When Mg₃Cd₂HgS₆ (P3m1, No. 156) is calculated with GGA-PBEsol, the elastic constant C13 is 43.57 GPa, the elastic constant C33 is 86.79 GPa, the elastic constant C44 is 15.34 GPa, the Voigt-Reuss-Hill Poisson ratio ν_VRH is 0.368, the polycrystalline longitudinal sound velocity is 4.502 km/s and the transverse wave speed cT in a polycrystalline solid is 2.056 km/s.

We ran r2SCAN meta-GGA on Lu₄CS₃ (I4/mmm, No. 139) and found that its formation enthalpy is -1.83 eV per atom.

We ran r2SCANh on Cu3Sc3SiSe8 (P-4) and found that its calculated bandgap energy is 2.11 eV.

We ran rVV10 on HfZrTiS₆ (Cm, No. 8) (+1.2% strain applied along the [010] axis) and found that its lowest zone-center optical phonon frequency (negative if imaginary) is -78.74 cm^-1.

When NiGaP (F4̄3m, No. 216) is calculated with BLYP, the average volume per atom is 15.4 Å³/atom.

We ran DFT-LDA on KNa₃C₄N₄ (Fmm2, No. 42) and found that its hole conductivity effective mass (directional harmonic mean) is 3.617 m0.

When PdCuAsS (P4/nmm, No. 129) is calculated with r2SCAN meta-GGA, the lowest zone-center optical phonon frequency (negative if imaginary) is 33.51 cm^-1.

When YTiS (P4/nmm, No. 129) is calculated with MACE-MPA-0 (machine-learned potential) (remark: without LO-TO splitting), the top zone-centre optical mode is 299 cm^-1.

We ran AM05 on CsSbTeO₆ (P312, No. 149) and found that its hole conductivity effective mass (directional harmonic mean) is 2.739 m0.

When Zr2Pt3In2 (R-3m) is calculated with BEEF-vdW, the calculated bandgap energy is 0.00 eV.

We ran HSE06 hybrid DFT on Ca₆Se₅ (C2/m, No. 12) and found that its mean nearest-neighbour (NN) distance of selenium for a coordination number of 6 is 2.961 angstrom.

When Ba3Ti2O7 (Fmm2) (-1.5% uniaxial strain along [010]) is calculated with r2SCAN meta-GGA, the E_strained − E_unstrained is 1.584 meV atom⁻¹ and the uniaxial tensile stress (negative in compression) is -2.376 GPa.

We ran rMS-RPBEl on TaWSe₃S (Pm, No. 6) (-1.5% equibiaxial strain in (001)) and found that its density of states within about 0.2 eV of the Fermi energy is 0.524 states/eV per atom.

We ran r2SCAN meta-GGA on Ca₄Au₄Bi₃As (Imm2, No. 44) and found that its calculated density is 8.928 g/cc, its average nearest-neighbor distance is 2.856 angstrom, its unit-cell edge length a is 4.667 angstrom, its b is 16.01 angstrom, its length of lattice vector c is 8.214 angstrom and its mean bond length between the Bi site and its 3 nearest neighbours is 2.826 angstrom.

When Ti2VC3 (P-3m1) is calculated with GGA-PBEsol, the elastic constant C33 is 545.4 GPa, the elastic constant C44 is 222.2 GPa, the direction-averaged Drude plasma frequency is 4.117 eV, the ωp (basal plane) is 4.025 eV, the c-axis Drude plasma frequency is 4.295 eV and the product of resistivity and electron mean free path, averaged over directions is 12.67 10⁻¹⁶ Ω m².

We ran GFN1-xTB (tight binding) on Ga₂Al₂As₃Bi (Fmm2, No. 42) (remark: without LO-TO splitting) and found that its top zone-centre optical mode is 309 cm^-1.

When AgBS2 (P21) is calculated with GGA-PBEsol, the static k value is 9.4.

We ran r2SCAN meta-GGA on LiPbCl₃ (Pm, No. 6) and found that its hole conductivity effective mass (directional harmonic mean) is 2.671 m0.

We ran HISS+SOC on Hf₄S₅Te₃ (Pm, No. 6) (+1.6% [100] uniaxial strain, lateral dimensions fixed) (remark: doubtful) and found that its calculated bandgap energy is 0.49 eV.

When Ba₂AuAlO₄ (P4/mmm, No. 123) is calculated with r2SCAN meta-GGA, the strong-absorption edge at α = 10 × 10⁴ cm⁻¹ is 3.218 eV, the R at 589 nm is 16.43 %, the refractive index n (λ = 589 nm) is 2.363, the imaginary part of the refractive index at 589 nm is 0.000, the refractive index n (λ = 193 nm) is 2.118 and the imaginary part of the refractive index at 193 nm is 0.704.

We ran HSE06 hybrid DFT on MgYScNi2 (I-4m2) and found that its lowest zone-center optical phonon frequency (negative if imaginary) is 76.55 cm^-1.

We ran HSE06 hybrid DFT on CaCd₂As₂ (P3̄m1, No. 164) and found that its calculated bandgap energy is 0.99 eV.

We ran mBEEF on K₂GeH₆ (Fm3̄m, No. 225) and found that its average electron effective mass is 0.45 m0.

When Ag₂PbO₂ (C2/c, No. 15) (-1.2% equibiaxial strain in (010)) is calculated with HSE06 hybrid DFT, the calculated smallest valence-to-conduction band gap at the same k-point is 2.686 eV.

We ran HSE06 hybrid DFT on Mg₂Rh₃In (Cmmm, No. 65) and found that its formation enthalpy is -0.69 eV per atom.

We ran DFT-LDA on Ba₃BeN₂Se (P4/mmm, No. 123) (remark: without LO-TO splitting) and found that its top zone-centre optical mode is 1136 cm^-1.

We ran GGA-PBEsol on InAlTe₂ (I4/mcm, No. 140) and found that its average volume per atom is 28.9 Å³/atom.

We ran PBE0-1/3 on SSe2 (P41212) and found that its average volume per atom is 26.1 Å³/atom.

We ran PET-MAD-S 1.6 (machine-learned potential) on B₄P₃Sb (Amm2, No. 38) (+0.75% strain applied along the [001] axis) and found that its E_strained − E_unstrained is 0.542 meV atom⁻¹ and its uniaxial tensile stress (negative in compression) is 1.815 GPa.

We ran WC on ScInAuAl (Pmmm, No. 47) (cell parameters taken from ScInGaAl) (remark: doubtful) and found that its Fermi velocity averaged over the Fermi surface is 6.611 10⁵ m/s.

When NiAl₅ (P3̄m1, No. 164) is calculated with r2SCAN meta-GGA, the calculated bandgap energy is 0.00 eV.

We ran vdW-DF-cx on VZn3 (Cmcm) (remark: doubtful: it includes the strain energy of another functional's geometry) and found that its ΔE (vs. Pm3̄m phase) is 110.6 meV atom⁻¹.